rev-vdW-DF2 with spin-orbit coupling gives a 3-layer stack of InSe in AbbA BccB CaaC stacking (sites lettered from the bottom, anions in capitals, doped by two symmetric gates, carriers at 300 K, atoms held fixed) (remark: not checked against measurements) a fraction of carriers in layer 1 from the bottom at a hole density of 3×10¹³ cm⁻² of 0.29, a fraction of carriers in layer 2 from the bottom at a hole density of 3×10¹³ cm⁻² of 0.42, a fraction of carriers in layer 3 from the bottom at a hole density of 3×10¹³ cm⁻² of 0.29, a fraction of carriers in layer 1 from the bottom at a hole density of 1×10¹³ cm⁻² of 0.27, a fraction of carriers in layer 2 from the bottom at a hole density of 1×10¹³ cm⁻² of 0.45 and a fraction of carriers in layer 3 from the bottom at a hole density of 1×10¹³ cm⁻² of 0.27.

LDA gives an antiparallel bilayer of SnSe2 in AbC AcB stacking (sites lettered from the bottom, anions in capitals, doped by two symmetric gates, carriers at 300 K, atoms held fixed) (remark: not checked against measurements) a fraction of carriers in layer 1 from the bottom at a hole density of 3×10¹³ cm⁻² of 0.57, a fraction of carriers in layer 2 from the bottom at a hole density of 3×10¹³ cm⁻² of 0.43, a fraction of carriers in layer 1 from the bottom at a hole density of 1×10¹³ cm⁻² of 0.59, a fraction of carriers in layer 2 from the bottom at a hole density of 1×10¹³ cm⁻² of 0.41, a fraction of carriers in layer 1 from the bottom at a hole density of 0.3×10¹³ cm⁻² of 0.60 and a fraction of carriers in layer 2 from the bottom at a hole density of 0.3×10¹³ cm⁻² of 0.40.